Computed values

Mn replacing Si at a (101) twin boundary in NiSi (MnP-type), 0.99 solute atoms per nm²
functional: r²SCAN + Landauer transport
remark: this method missed its lab check on pure metals' clean boundaries; a lower structure may exist; what a magnetic solute adds depends strongly on the functional; may not be converged
specific resistance of one spin channel alone (spin up): 4.08 fΩ m²
specific resistance of one spin channel alone (spin down): 4.34 fΩ m²

molybdenum at the Σ5 [001](210) symmetrical tilt grain boundary in fcc copper, substituting for Cu, 1.17 solute atoms per nm²
functional: PBEsol + Landauer transport
remark: the same calculation in r2SCAN missed its lab check on pure metals' clean boundaries; what a magnetic solute adds depends strongly on the functional; the functionals differ on the solute's moment; may not be converged; its magnetic state is unsure
specific resistance of one spin channel alone (spin up): 0.944 fΩ m²
specific resistance of one spin channel alone (spin down): 0.944 fΩ m²

Σ5 (001) twist bicrystal of bcc Mo with Mn at the interface, substituting for Mo, 2.01 solute atoms per nm²
functional: PBEsol + Landauer transport
remark: the same calculation in r2SCAN missed its lab check on pure metals' clean boundaries; what a magnetic solute adds depends strongly on the functional; the functionals differ on the solute's moment; may not be converged
specific resistance of one spin channel alone (spin up): 2.21 fΩ m²
specific resistance of one spin channel alone (spin down): 2.15 fΩ m²

Co substituting for Si at the Σ9 (221)[1-10] symmetric tilt grain boundary in fluorite CoSi2, 0.79 solute atoms per nm²
functional: PBEsol + Landauer transport
remark: the same calculation in r2SCAN missed its lab check on pure metals' clean boundaries; a lower, rearranged form isn't counted; what a magnetic solute adds depends strongly on the functional; the functionals differ on the solute's moment; may not be converged; its magnetic state is unsure
specific resistance of one spin channel alone (spin up): 5.58 fΩ m²
specific resistance of one spin channel alone (spin down): 5.58 fΩ m²

the Σ9 (114) twin boundary in B20 CoSi
functional: LDA + Landauer transport
remark: the same calculation in r2SCAN missed its lab check on pure metals' clean boundaries; sensitive to the cell, as the crystal has few channels; its magnetic state is unsure
specific resistance of one spin channel alone (spin up): 51.2 fΩ m²
specific resistance of one spin channel alone (spin down): 51.2 fΩ m²

Co-doped Σ7 (321)[-111] symmetric tilt grain boundary of fcc Ir, substituting for Ir, 3.62 solute atoms per nm²
functional: LDA + Landauer transport
remark: the same calculation in r2SCAN missed its lab check on pure metals' clean boundaries; what a magnetic solute adds depends strongly on the functional; may not be converged
specific resistance of one spin channel alone (spin up): 1.60 fΩ m²
specific resistance of one spin channel alone (spin down): 1.50 fΩ m²

Co-decorated Σ9 (221)[1-10] symmetric tilt grain boundary in fcc Rh, substituting for Rh, 4.62 solute atoms per nm²
functional: r²SCAN + Landauer transport
remark: this method missed its lab check on pure metals' clean boundaries; the functionals differ widely on the added resistance; what a magnetic solute adds depends strongly on the functional; may not be converged
specific resistance of one spin channel alone (spin up): 0.929 fΩ m²
specific resistance of one spin channel alone (spin down): 0.959 fΩ m²

Mn substitutionals on Ti sites at the (101) TB in C54 TiSi2, 2.49 solute atoms per nm², with a the shortest axis and c the longest
functional: PBEsol + Landauer transport
remark: the same calculation in r2SCAN missed its lab check on pure metals' clean boundaries; what a magnetic solute adds depends strongly on the functional; the functionals differ on the solute's moment; may not be converged
specific resistance of one spin channel alone (spin up): 5.08 fΩ m²
specific resistance of one spin channel alone (spin down): 3.83 fΩ m²

Σ7 (321) symmetric tilt boundary about [-111] in CsCl-type RuAl with manganese in place of ruthenium, 3.0 solute atoms per nm²
functional: LDA + Landauer transport
remark: the same calculation in r2SCAN missed its lab check on pure metals' clean boundaries; what a magnetic solute adds depends strongly on the functional; may not be converged
specific resistance of one spin channel alone (spin up): 2.05 fΩ m²
specific resistance of one spin channel alone (spin down): 3.32 fΩ m²